When an YSi(010) (Cmcm) contact on Sr2Nb2O7(010) (Cmc21) is calculated with r²SCAN+rVV10 with HSE06 band edges (remark: this method failed a lab check: a barrier's change between two metals on one substrate), the Schottky barrier to the conduction band is -0.132 eV and the Schottky barrier to the valence band is 4.18 eV.

We ran r²SCAN+rVV10 with HSE06 band edges on an Au(100) (Fm-3m) contact on Ca4Sb2O(001) (I4/mmm) (remark: this method failed a lab check: a barrier's change between two metals on one substrate) and found that its Schottky barrier to the conduction band is 0.458 eV and its Schottky barrier to the valence band is 0.907 eV.

When Ir(100) (Fm-3m) deposited on Ba2SnO4(001) (I4/mmm) is calculated with r²SCAN+rVV10, the shortest film–substrate distance is 1.93 Å and the interface dipole is 3.90 eV.

When Ti3AlC(110) (Pm-3m) deposited on CuGaS2(110) (I-42d) is calculated with r²SCAN+rVV10, the shortest film–substrate distance is 2.35 Å and the interface dipole is -1.41 eV.